Calculated properties

We ran BEEF-vdW on rev-vdW-DF2 geometries on an ordered monolayer of the carboxylic acid C19H38O2 (R-COOH → RCOO* + ½ H2, R = octadecyl) on bare Ta(110) surface (remark: not checked against measurements; a small difference, which magnifies errors; at one density or more, a carboxylate has bent over, and binds through its carbon too) and found that its differential reaction energy per molecule from 3.72 to 4.35 molecules/nm² (negative = favorable) is -7.6 eV and its differential reaction energy per molecule from 4.35 to 5.21 molecules/nm² (negative = favorable) is 0.2 eV. We ran TASK on V_O near the interface of Al2O3 with cation-terminated In0.5Ga0.5As(001) (3.3 Å into the amorphous Al2O3 from interface 2, the lower cation-terminated (001) face of In0.5Ga0.5As against Al2O3, at a site bonded to 3 Al) (remark: one site in one model; shallow levels aren't counted; a nearby site is lower; a lower state of another sort isn't counted; a lower structure may be missing) and found that its charge state with the lowest formation energy at every Fermi level in the In0.5Ga0.5As gap is 2 e. When one Co adatom on Co(0001) with substitutional Ag at x = 0.25 in the first atomic layer is calculated with transition-state theory on RPBE (remark: not checked against measurements; the added element's arrangement is assumed; the prefactor is assumed, and may be tenfold off), the per-path rate constant for adatom exchange with a surface atom at 25 °C is 5.4e-09 s⁻¹, the per-path rate constant for adatom exchange with a surface atom at 100 °C is 8.9e-05 s⁻¹, the per-path rate constant for adatom exchange with a surface atom at 250 °C is 5.8 s⁻¹ and the per-path rate constant for adatom exchange with a surface atom at 400 °C is 2700 s⁻¹. When a substrate-free Hf0.5Zr0.5O2 film with a thickness of 6 cation layers, cut parallel to the (100) plane of the polar Pca21 crystal (polar axis c, Hf and Zr in alternate planes, 1×2 cell, bare, doped with 1 Si for Hf per 51 Å² cell, dopants in the middle layers) is calculated with r²SCAN+rVV10 (remark: not checked against measurements; includes the doped film's leaving its phase; the k-mesh can miss a band edge), the ionisation energy (face with the higher vacuum level before doping) is 7.56 eV, the ionisation energy (face with the lower vacuum level before doping) is 7.41 eV, the electron affinity (face with the higher vacuum level before doping) is 3.54 eV, the electron affinity (face with the lower vacuum level before doping) is 3.38 eV and the calculated electronic band gap (counting any surface states) is 4.02 eV. When a self-trapped hole center in the peroxide configuration (q = +2) in a-InGaZnO4 (quench rate 270 K ps⁻¹) (on atoms within a few Å of an O site at the top of the valence band, originally bonded to Zn at 1.84 Å, Ga at 1.89 Å, Zn at 1.92 Å, Fermi level at the conduction band minimum, against the perfect film) is calculated with DD-PBE0 (remark: a learned potential made the glass; not checked against measurements, and a related check on crystals missed; one site in one model), the E_form, charge state +2 is 4.17 eV. When La-doped tetragonal (P42/nmc) HfO2 with La on 6.25% of cation sites and compensating vacancies on 1.56% of O sites (clamped to the polar phase's (111) plane at -1% biaxial strain, in its own lowest orientation, one quasi-random Hf30La2O63 cell) is calculated with DFT (PBEsol) (remark: the same calculation in r2SCAN+rVV10 missed its lab check; the tetragonal cell is distorted, and is tetragonal only on average), the ⟨ε^S⟩, static relative permittivity is 35.3, the static κ normal to the film at fixed strain, fourfold axis about 55° off the film normal is 40.9, the smallest principal static relative permittivity, strain-clamped is 24.8, the intermediate principal component of the static permittivity tensor (clamped) is 32.3 and the highest principal component of the static clamped-strain permittivity is 48.7. We ran HSE06 on r²SCAN geometries on a Zn atom (bonded to 5 O at 1.95 to 2.30 Å) in a-Ga-Zn-O (cation ratio Ga:Zn = 1:5) (defect-free, quenched sample 2) (remark: such values missed their lab check; a learned potential made the glass) and found that its nuclear quadrupole coupling constant C_Q of ⁶⁷Zn is 17.1 MHz. We ran DFT (PBEsol) on the band of the symmetric C-H stretch of CH2 bonded to C and S (one mode per cell) at the reacting site after the step EtSH → SEt* + H* (EtSH dissociates at a bond to H) on clean Mo(110) surface (1.1 nm² cell) (remark: not checked against measurements; the product may have lower forms) and found that its integrated IR absorption intensity per cell, polarised along the surface normal is 0.7 km/mol.